{"compound": "one Se guest atom on free-standing monolayer h-BN containing a four-atom pore (one N site and its three neighbours) whose 6 rim atoms each bear one H", "method": "transition-state theory on rev-vdW-DF2 on r2SCAN+rVV10 geometries", "remark": "not checked against measurements; the atom probably desorbs more easily than it passes; rough, by a factor of ten or more; no tunnelling", "log₁₀(k/s⁻¹) for through-sheet barrier crossing from the landing site at 25 °C": -13.3, "log₁₀(k/s⁻¹) for through-sheet barrier crossing from the landing site at 400 °C": 0.8}
{"compound": "one Br atom on suspended graphene with a hexavacancy whose 6 rim carbons are each passivated by one H", "method": "transition-state theory on HSE06-D3(BJ) on r2SCAN+rVV10 geometries", "remark": "not checked against measurements; the atom probably desorbs more easily than it passes; rough, by a factor of ten or more; no tunnelling", "log₁₀(k/s⁻¹) for through-sheet barrier crossing from the landing site at 25 °C": -30.8, "log₁₀(k/s⁻¹) for through-sheet barrier crossing from the landing site at 400 °C": -7.2}
{"compound": "one F atom on suspended 1H-WSe2 monolayer with a closest-spaced top–bottom pair of Se vacancies", "method": "transition-state theory on RPBE-D3(0) on r2SCAN+rVV10 geometries", "remark": "not checked against measurements; bonds of the sheet break open; only between two bound sites, not for getting free; leaving the opening costs more; rough, by a factor of ten or more; no tunnelling", "log₁₀(k/s⁻¹) for through-sheet barrier crossing from the landing site at 25 °C": -24.1, "log₁₀(k/s⁻¹) for through-sheet barrier crossing from the landing site at 400 °C": -3.5}
{"compound": "one Se atom on free-standing graphene with a four-atom hole (one C and its three neighbours)", "method": "transition-state theory on r2SCAN+rVV10", "remark": "not checked against measurements; bonds of the sheet break open; a lower site may be missing; only between two bound sites, not for getting free; rough, by a factor of ten or more; no tunnelling", "log₁₀(k/s⁻¹) for through-sheet barrier crossing from the landing site at 25 °C": 5.6, "log10 ν₀ for crossing through the sheet from the landing site, 25 °C (ν₀ in s⁻¹)": 12.4, "log₁₀(k/s⁻¹) for through-sheet barrier crossing from the landing site at 400 °C": 9.4, "log10 ν₀ for crossing through the sheet from the landing site, 400 °C (ν₀ in s⁻¹)": 12.4}
{"compound": "single Cl atom on a pristine freestanding 1H-WSe2 monolayer", "method": "transition-state theory on r2SCAN+rVV10", "remark": "not checked against measurements; bonds of the sheet break open; new bonds form within the sheet; the atom probably desorbs more easily than it passes; rough, by a factor of ten or more; no tunnelling", "log₁₀(k/s⁻¹) for through-sheet barrier crossing from the landing site at 25 °C": -102.0, "log10 ν₀ for crossing through the sheet from the landing site, 25 °C (ν₀ in s⁻¹)": 11.1, "log₁₀(k/s⁻¹) for through-sheet barrier crossing from the landing site at 400 °C": -38.9, "log10 ν₀ for crossing through the sheet from the landing site, 400 °C (ν₀ in s⁻¹)": 11.2}
{"compound": "one chlorine atom on free-standing monolayer hexagonal BN with a B monovacancy whose 3 surrounding atoms are replaced by O", "method": "transition-state theory on RPBE-D3(0) on r2SCAN+rVV10 geometries", "remark": "not checked against measurements; bonds of the sheet break open; the atom probably desorbs more easily than it passes; rough, by a factor of ten or more; no tunnelling", "log₁₀(k/s⁻¹) for through-sheet barrier crossing from the landing site at 25 °C": -46.4, "log₁₀(k/s⁻¹) for through-sheet barrier crossing from the landing site at 400 °C": -14.5}
{"compound": "one chlorine atom on suspended defect-free graphene", "method": "transition-state theory on rev-vdW-DF2 on r2SCAN+rVV10 geometries", "remark": "not checked against measurements; bonds of the sheet break open; the atom probably desorbs more easily than it passes; rough, by a factor of ten or more; no tunnelling", "log₁₀(k/s⁻¹) for through-sheet barrier crossing from the landing site at 25 °C": -209.8, "log₁₀(k/s⁻¹) for through-sheet barrier crossing from the landing site at 400 °C": -87.0}
{"compound": "one Ne atom on freestanding graphene bearing a divacancy whose 4 pore-rim carbon atoms have been exchanged for N", "method": "transition-state theory on RPBE-D3(0) on r2SCAN+rVV10 geometries", "remark": "not checked against measurements; rough, by a factor of ten or more; no tunnelling", "log10(rate/s⁻¹) for single-pore barrier crossing from the gas (p = 1 bar, T = 25 °C)": -49.7, "log10(rate/s⁻¹) for single-pore barrier crossing from the gas (p = 1 bar, T = 400 °C)": -18.7}